DFT results

anatase titania, Ni(Ti) defect, net spin 0 μB at charge 0 and 1 μB at charge -1
functional: HISS
remark: the same atoms are lower as another defect
mass-weighted displacement ΔQ between the charge states (0/-1): 1.41 amu^½ Å
largest displacement of an atom between the charge states (0/-1): 0.11 Å

bixbyite yttria, Al(Y) defect, on the Y site with 6 O neighbours at a mean 2.28 Å, net spin 2 μB at charge +2 and 1 μB at charge +1
functional: HISS
mass-weighted displacement ΔQ between the charge states (+2/+1): 2.73 amu^½ Å
largest displacement of an atom between the charge states (+2/+1): 0.16 Å

germanium, In(Ge)-V(Ge) complex, net spin 0 μB at charge -1 and 1 μB at charge -2
functional: hybrid DFT (HSE06)
remark: it has rearranged away from the named sites; the spin is unsure; depends on the cell's size
mass-weighted displacement ΔQ between the charge states (-1/-2): 0.68 amu^½ Å
largest displacement of an atom between the charge states (-1/-2): 0.02 Å

orthorhombic disilicon dinitride oxide (Cmc21, orthorhombic), Fe(Si) defect, net spin 4 μB at charge 0 and 5 μB at charge -1
functional: hybrid DFT (HSE06)
mass-weighted displacement ΔQ between the charge states (0/-1): 1.50 amu^½ Å
largest displacement of an atom between the charge states (0/-1): 0.16 Å

aluminum nitride, Si(Al)-V(N) complex, net spin 0 μB at charge 0 and 1 μB at charge -1
functional: DFT (r2SCAN)
mass-weighted displacement ΔQ between the charge states (0/-1): 1.54 amu^½ Å
largest displacement of an atom between the charge states (0/-1): 0.15 Å

interstitial O in the near-interface region of the Al2SiO5/GaN(0001) system, 0.4 Å into the amorphous Al2SiO5 from interface 2, the N face, (000-1), of GaN against Al2SiO5, bonded to 1 H + 1 N at charge 0, bonded to 2 Al at charge -2
functional: hybrid DFT (HSE06)
remark: one site in one model; a metastable level; includes a wider rearrangement of the stack; the defect moves or rebonds away from this site; this method missed its lab check; includes rebonding
mass-weighted displacement ΔQ between the charge states (0/-1): 16.7 amu^½ Å

A-lanthana, N(O) defect, net spin 0 μB at charge +7 and 1 μB at charge +6, in a metastable form at charge +7
functional: DFT (r2SCAN)
remark: it has rearranged away from the named sites; one charge is never the lowest (negative U); an unsure charge correction; one charge would lose its carrier to a band
mass-weighted displacement ΔQ between the charge states (+7/+6): 3.00 amu^½ Å
largest displacement of an atom between the charge states (+7/+6): 0.20 Å

sapphire (aluminum oxide), Ga(Al)-V(O) complex, net spin 0 μB at charge +2 and 1 μB at charge +1, in a metastable form at charge +1
functional: DD-r2SCAN
remark: one charge is never the lowest (negative U)
mass-weighted displacement ΔQ between the charge states (+2/+1): 1.95 amu^½ Å
largest displacement of an atom between the charge states (+2/+1): 0.17 Å

zinc(II) oxide, P(O) defect, net spin 1 μB at charge +6 and 0 μB at charge +5
functional: DD-r2SCAN
remark: it has rearranged away from the named sites; the same atoms are lower as another defect; an unsure charge correction
mass-weighted displacement ΔQ between the charge states (+6/+5): 8.51 amu^½ Å
largest displacement of an atom between the charge states (+6/+5): 0.60 Å

an As vacancy near the interface of pseudomorphic In0.5Al0.5As on In0.5Ga0.5As(001), 5.1 Å into the In0.5Al0.5As from interface 1, at a site bonded to 2 Al + 2 In
functional: hybrid DFT (HSE06)
remark: one site in one model; one charge is only metastable; this method missed its lab check; includes rebonding
mass-weighted displacement ΔQ between the charge states (+1/-1): 14.6 amu^½ Å

hafnon (hafnium orthosilicate), La(Hf) defect, net spin 2 μB at charge +1 and 1 μB at charge 0
functional: HISS
mass-weighted displacement ΔQ between the charge states (+1/0): 3.83 amu^½ Å
largest displacement of an atom between the charge states (+1/0): 0.40 Å

silicon, Al(Si)-C(i) complex, net spin 1 μB at charge 0 and 0 μB at charge -1, in a metastable form at charge -1
functional: DFT (r2SCAN)
mass-weighted displacement ΔQ between the charge states (0/-1): 0.80 amu^½ Å
largest displacement of an atom between the charge states (0/-1): 0.08 Å

monoclinic zirconium dioxide, vanadium dopant on a zirconium site, net spin 1 μB at charge +2 and 0 μB at charge +1
functional: hybrid DFT (HSE06)
remark: the same atoms are lower as another defect
mass-weighted displacement ΔQ between the charge states (+2/+1): 2.50 amu^½ Å
largest displacement of an atom between the charge states (+2/+1): 0.18 Å

β-gallium(III) oxide, S(O) defect, on the O site with 3 Ga neighbours at a mean 1.91 Å, net spin 1 μB at charge +1 and 0 μB at charge 0
functional: hybrid DFT (HSE06)
remark: one charge is never the lowest (negative U)
mass-weighted displacement ΔQ between the charge states (+1/0): 2.51 amu^½ Å
largest displacement of an atom between the charge states (+1/0): 0.21 Å

4H-SiC (P63mc), B on Si's site next to Mg on Si's site, on the quasi-cubic site of Si and the quasi-cubic site of Si, net spin 1 μB at charge -2 and 0 μB at charge -3, in a metastable form at charge -3
functional: DD-r2SCAN
remark: the pair isn't bound at some charges
mass-weighted displacement ΔQ between the charge states (-2/-3): 0.75 amu^½ Å
largest displacement of an atom between the charge states (-2/-3): 0.07 Å

alpha-quartz silicon dioxide (P3221, trigonal), Al(Si)-C(Si) complex, net spin 2 μB at charge +1 and 1 μB at charge 0
functional: DFT (r2SCAN)
mass-weighted displacement ΔQ between the charge states (+1/0): 1.33 amu^½ Å
largest displacement of an atom between the charge states (+1/0): 0.11 Å

wurtzite GaN (P63mc), Al on Ga's site next to P on N's site, net spin 1 μB at charge +1 and 0 μB at charge 0
functional: DD-r2SCAN
remark: the pair isn't bound at some charges
mass-weighted displacement ΔQ between the charge states (+1/0): 1.28 amu^½ Å
largest displacement of an atom between the charge states (+1/0): 0.08 Å

N on O's site near the interface of amorphous Al2O3 on amorphous InGa3Zn2O8, 5.2 Å into the amorphous Al2O3 from interface 1, at a site bonded to 4 Al
functional: hybrid DFT (HSE06)
remark: one site in one model; a metastable level; includes a wider rearrangement of the stack; not converged with the cell's size; this method missed its lab check; includes rebonding
mass-weighted displacement ΔQ between the charge states (+5/+4): 16.8 amu^½ Å

N on O's site near the interface of amorphous SiO2 on amorphous InGaZnO4, 3.0 Å into the amorphous InGaZnO4 from interface 1, at a site bonded to 1 Ga + 1 In + 2 Zn
functional: hybrid DFT (HSE06)
remark: one site in one model; the glass itself may hold the carrier; includes a wider rearrangement of the stack; not converged with the cell's size; an unsure charge correction; this method missed its lab check; includes rebonding
mass-weighted displacement ΔQ between the charge states (+5/-1): 49.0 amu^½ Å

monoclinic hafnia (P21/c, monoclinic), Y(Hf)-H(i) complex, net spin 1 μB at charge -1 and 0 μB at charge -2, in a metastable form at charge -1
functional: hybrid DFT (HSE06)
remark: one charge is never the lowest (negative U); the pair isn't bound at some charges
mass-weighted displacement ΔQ between the charge states (-1/-2): 3.99 amu^½ Å
largest displacement of an atom between the charge states (-1/-2): 0.48 Å

magnesia, vanadium dopant on a magnesium site, net spin 0 μB at charge +3 and 1 μB at charge +2
functional: DD-r2SCAN
mass-weighted displacement ΔQ between the charge states (+3/+2): 1.15 amu^½ Å
largest displacement of an atom between the charge states (+3/+2): 0.11 Å

near-interface V_Si at the polar faces of 4H-SiC under nitrided SiO2, 0.6 Å into the 4H-SiC from interface 1, the Si face, (0001), of 4H-SiC against nitrided SiO2, at a site bonded to 3 C + 1 N
functional: hybrid DFT (HSE06)
remark: one site in one model; the defect moves or rebonds away from this site; this method missed its lab check; includes rebonding
mass-weighted displacement ΔQ between the charge states (0/-2): 12.4 amu^½ Å

HfZrO4 (Pc), vacancy of O next to interstitial H, on the O site with 2 Hf + 1 Zr neighbours at a mean 2.11 Å, net spin 1 μB at charge +2 and 0 μB at charge +1, in a metastable form at charge +1
functional: DFT (r2SCAN)
remark: one charge is never the lowest (negative U); the pair isn't bound at some charges
mass-weighted displacement ΔQ between the charge states (+2/+1): 2.74 amu^½ Å
largest displacement of an atom between the charge states (+2/+1): 0.13 Å

monoclinic IGZO (P2/m, monoclinic), Hf(In)-V(Ga) complex, with its cations ordered, on the In site with 6 O neighbours at a mean 2.19 Å, net spin 3 μB at charge +3 and 2 μB at charge +2
functional: DFT (r2SCAN)
remark: the same atoms are lower as another defect; the spin is unsure; one charge would lose its carrier to a band
mass-weighted displacement ΔQ between the charge states (+3/+2): 4.93 amu^½ Å
largest displacement of an atom between the charge states (+3/+2): 0.82 Å

silicon monovacancy near the interface of HfSiO4 with the (001) face of silicon, 0.4 Å into the Si from interface 1, the upper (001) face of Si against HfSiO4, at a site bonded to 2 O + 2 Si
functional: hybrid DFT (HSE06)
remark: one site in one model; one charge is only metastable; includes a wider rearrangement of the stack; not converged with the cell's size; this method missed its lab check; includes rebonding
mass-weighted displacement ΔQ between the charge states (0/-1): 20.4 amu^½ Å

molybdenite (molybdenum disulphide) (P63/mmc, hexagonal), N(S) defect, net spin 1 μB at charge 0 and 0 μB at charge -1
functional: HISS
mass-weighted displacement ΔQ between the charge states (0/-1): 0.62 amu^½ Å
largest displacement of an atom between the charge states (0/-1): 0.04 Å

zinc(II) selenide, Ag(Zn) defect, net spin 1 μB at charge 0 and 0 μB at charge -1
functional: DD-r2SCAN
mass-weighted displacement ΔQ between the charge states (0/-1): 2.18 amu^½ Å
largest displacement of an atom between the charge states (0/-1): 0.08 Å

rutile SnO2 (P42/mnm), Ag on Sn's site, net spin 1 μB at charge 0 and 2 μB at charge -1
functional: hybrid DFT (HSE06)
mass-weighted displacement ΔQ between the charge states (0/-1): 1.52 amu^½ Å
largest displacement of an atom between the charge states (0/-1): 0.12 Å

an As vacancy near the interface of Al2O3 on As-terminated In0.5Ga0.5As(001), 3.8 Å into the In0.5Ga0.5As from interface 1, the upper As-terminated (001) face of In0.5Ga0.5As against Al2O3, at a site bonded to 2 Ga + 2 In
functional: hybrid DFT (HSE06)
remark: one site in one model; one charge is only metastable; includes a wider rearrangement of the stack; this method missed its lab check; includes rebonding
mass-weighted displacement ΔQ between the charge states (+3/+1): 65.7 amu^½ Å

rutile GeO2 (P42/mnm), Zn on Ge's site, net spin 3 μB at charge +1 and 2 μB at charge 0
functional: DD-r2SCAN
mass-weighted displacement ΔQ between the charge states (+1/0): 1.10 amu^½ Å
largest displacement of an atom between the charge states (+1/0): 0.06 Å

hexagonal boron nitride, C(N) defect, net spin 1 μB at charge 0 and 0 μB at charge -1
functional: HISS
mass-weighted displacement ΔQ between the charge states (0/-1): 0.47 amu^½ Å
largest displacement of an atom between the charge states (0/-1): 0.06 Å

rhombohedral perovskite LAO, V(Al) defect, net spin 1 μB at charge 0 and 0 μB at charge -1
functional: HISS
remark: the same atoms are lower as another defect; one charge is never the lowest (negative U)
mass-weighted displacement ΔQ between the charge states (0/-1): 4.52 amu^½ Å
largest displacement of an atom between the charge states (0/-1): 0.53 Å